First-principles data

InSc3GaN5 [Imm2, No. 44] | DFT (r2SCAN) | ΔH_f: -1.29 eV atom⁻¹
Zn2PdHf [P4/mmm, No. 123] | rev-vdW-DF2 | minimum optical phonon frequency ω_min at the Γ point (imaginary modes negative): 75.32 cm^-1
V4InGa [C2/m] | optB88-vdW | density of states N(E) averaged over approximately E_F ± 0.2 eV: 0.808 states/eV per atom
TiIrP [P-62m] | hybrid DFT (HSE06) | calculated energy band gap: 0.00 eV
Ru2MnHf [P4/mmm, No. 123] | optB86b-vdW | density of states N(E) averaged over approximately E_F ± 0.2 eV: 0.537 states/eV per atom | mean magnitude of the group velocity on the Fermi surface: 4.329 10⁵ m/s | spin polarisation of the electronic states near the Fermi level: 53.69 % | maximum local spin moment: 3.224 Bohr magnetons
Mg2CdZnS4 [R3m] | DFT (PBEsol) | Debye temperature derived from elastic moduli: 292.8 K
HgCd2Mg3Te6 [P3m1, No. 156] | DFT (LDA) | electron effective mass m*: 0.08 m₀
SnGeSiO6 [P312, No. 149], -1.5% (0001) biaxial strain | hybrid DFT (HSE06) | V/N: 9.4 Å³/atom